First-principles data

VW (P-3m1), 3 + 3 superlattice
functional: PBEsol
room-temperature resistivity: 8.1 micro-ohm cm

Y2Ir2Li (Immm)
functional: PBEsol
room-temperature resistivity: 17.1 micro-ohm cm

Ti2GaN (R3m)
functional: PBEsol
room-temperature resistivity: 22.2 micro-ohm cm

hexagonal Zr5CN4 (P-6m2)
functional: r2SCAN
room-temperature resistivity: 92.5 micro-ohm cm

NbWAl (Cmcm)
functional: PBEsol
room-temperature resistivity: 15.0 micro-ohm cm

cubic YAgCuIn (F-43m), constrained to the ScAgCuIn lattice
functional: r2SCAN
room-temperature resistivity: 13.8 micro-ohm cm

trigonal Hf2C (P-3m1)
functional: PBEsol
room-temperature resistivity: 22.5 micro-ohm cm

tetragonal Ti2LiSb3 (P-4m2)
functional: PBEsol
room-temperature resistivity: 78.3 micro-ohm cm

orthorhombic TaNb2CN2 (Amm2)
functional: PBEsol
room-temperature resistivity: 22.7 micro-ohm cm

Ca2Ga3Si (Cm)
functional: PBEsol
room-temperature resistivity: 44.3 micro-ohm cm

trigonal Zr3C2N (P-3m1)
functional: r2SCAN
room-temperature resistivity: 12.3 micro-ohm cm

trigonal VAlC2 (P3m1)
functional: r2SCAN
room-temperature resistivity: 36.6 micro-ohm cm